First-principles data

[DFT (PBE)] monoclinic TiHfSrBaO6 (space group Cm, no. 8) (remark: doubtful): hole effective mass (harmonic mean over directions) = 1.240 mₑ
[DFT (PBE)] ZnSiN2 (space group P3m1), (11-20) surface, 9.2 Å film: VBM depth below vacuum = 5.1 eV
[HSE06 hybrid DFT] ordered PtSe0.25S1.75, neutral Pt vacancy defect (Vac_Pt) (next to 6 S) in a sheet, 36-atom cell (remark: doubtful): E_vac − E_CBM = 6.1 eV
[LAK] Tl6NbAsSe8 (space group P-43m): electron band mass = 0.45 mₑ
[r2SCAN meta-GGA] monoclinic Cu2Ru5NbTa6 (space group Pm, no. 6), neutral Cu on the Ru site (Cu_Ru) (site 5 of 5), 28-atom cell: DOS within ~0.4 eV of EF = 0.610 states/eV per atom
[DFT (PBE)] NiCuAl (space group P3m1), (11-20) surface, 5.3 Å film: DOS within ~0.2 eV of EF = 0.539 states/eV per atom
[DFT-LDA] CdSnAs2 (space group R-3m), (11-20) surface, 6.0 Å film: vacuum work function = 4.7 eV
[r2SCAN meta-GGA] Ag3TaS2Te2 (space group Cmm2): theoretical energy band gap = 1.6 eV
[DFT (PBE)] delafossite AlAuO2(11-20) surface (space group R-3m, no. 166), 7.2 Å film: VBM depth below vacuum = 4.5 eV
[PET-OMat-S (machine-learned potential)] orthorhombic ordered Hf0.5Ti0.5Si(100) surface (space group Pmn21, no. 31), 9.2 Å film: γ_surf = 1.8 J/m^2
[DFT-LDA] trigonal AlMo4CP2 (space group P-3m1, no. 164): DOS within ~0.4 eV of EF = 0.770 states/eV per atom
[DFT (PBE)] CuPt-ordered InAs0.5Sb0.5(11-20) surface, 4.5 Å film (remark: doubtful: it includes the strain energy of another functional's geometry): γ_surf = 0.3 J/m^2
[DFT (PBEsol)] orthorhombic VTiO4(100) surface (space group Cmmm, no. 65), 9.6 Å film: vacuum work function = 5.7 eV
[GFN1-xTB (tight binding)] tetragonal PbSnSi2Ge4 (space group I-4, no. 82): bulk modulus B0 = 69 GPa
[DFT-LDA] tetragonal Li3PS2Se2(100) surface (space group P-421m, no. 113), 9.2 Å film: E_vac − E_CBM = 3.9 eV
[DFT (PBEsol)] monoclinic Sn4P4I3Br (space group Cm, no. 8): hole effective mass (harmonic mean over directions) = 0.594 mₑ, energy relative to the composition-weighted average of SnPI and SnPBr in their Cm forms = 0.921 meV/atom
[DFT (PBEsol)] trigonal TiNbN2 (space group P-3m1, no. 164): formation energy per atom = -1.4 eV/atom
[DFT (PBEsol)] TaNbW2Si8 (space group Cmm2), (010) surface, 4.0 Å film: DOS within ~0.2 eV of EF = 0.915 states/eV per atom
[r2SCAN meta-GGA] Zr3Sn3N8 (space group R-3m), neutral Zr vacancy (6-fold site), 28-atom cell: mean radial displacement of the defect's first coordination shell (positive outward) = 0.128 Å, maximum host-atom displacement Δr_max = 0.132 Å
[DFT (PBE)] rhombohedral Zn9Te8Cl (space group R3m, no. 160), far pair (remark: doubtful: it includes the strain energy of another functional's geometry): pair association energy (negative favors association) = 0.210 eV
[PW91] thenardite (Na2SO4) (space group Fddd, no. 70), Cl on the O site (Cl_O), 1 in 16 (remark: doubtful: it includes the strain energy of another functional's geometry): ΔE_sub = 3.0 eV
[r2SCAN meta-GGA] rock-salt RbF (space group Fm-3m), (001) surface, 11.5 Å film: γ_surf = 0.2 J/m^2
[HSE06@PBE] monoclinic PtHfS4 (space group P2/m, no. 10), sheet, 1 layer (remark: doubtful: the cell's symmetry or starting geometry may have kept it from a lower structure): E_vac − E_CBM = 4.9 eV
[DFT (PBEsol)] orthorhombic Mo2W(010) surface (space group Fmmm, no. 69), 4.4 Å film: vacuum work function = 4.6 eV
[HSE06 hybrid DFT] BeZnGe2As2P2 (space group C2): theoretical energy band gap = 1.5 eV
[optB86b-vdW] GeSb2Te4, neutral Te-on-Ge antisite in a sheet, 28-atom cell (remark: doubtful): E_vac − E_CBM = 4.3 eV
[SevenNet-0 (machine-learned potential)] triclinic ordered In0.75Ga0.25As (space group P1, no. 1), neutral As on the In site (As_In) (site 1 of 3), 32-atom cell, from the pure elements: E_form = 1.0 eV
[DFT-LDA] cubic Ag7Li (space group Fm-3m, no. 225), In on the Ag site (In_Ag) (next to 12 Ag), 14.3% In (remark: doubtful): DOS within ~0.4 eV of EF = 0.232 states/eV per atom
[DFT (PBEsol)] orthorhombic Ni3CoSi8 (space group Cmmm, no. 65), Fe on the Ni site (Fe_Ni) (site 1 of 2), 1 in 6: cell parameter a = 7.557 Å, lattice parameter b = 10.69 Å, lattice parameter c = 3.779 Å, mean distance between the dopant and its 8 nearest neighbours = 2.283 Å, relative variation of the volume per atom = -0.576 %
[DFT-LDA] orthorhombic Au2Cs2Br3Cl3 (space group Fmm2, no. 42): hole effective mass (harmonic mean over directions) = 0.297 mₑ
[DFT-LDA] beta1-NiZn (space group P4/mmm), (110) surface, 9.4 Å film: theoretical energy band gap = 0.0 eV
[DFT (PBE)] trigonal Ge (space group P-3m1, no. 164), neutral interstitial H atom (H_i), under -2% of biaxial strain in the (0001) plane, 36-atom cell: maximum host-atom displacement Δr_max = 0.478 Å